DFT results

With r²SCAN, we obtain for substitutional Si on the C site at the Si core of the 90° Shockley partial on the basal plane in SiC (P63mc, #186) (4H polytype, Burgers vector 1/3⟨1-100⟩, line along ⟨11-20⟩, glide plane (0001), core structure: glide set, with the single-period reconstruction, one defect per 12.3 Å of line) (remark: this method missed its lab check in Si) a binding energy to the dislocation (positive if they attract, charge 0) of 2.39 eV and a binding energy to the dislocation (positive if they attract, charge +1) of 3.10 eV.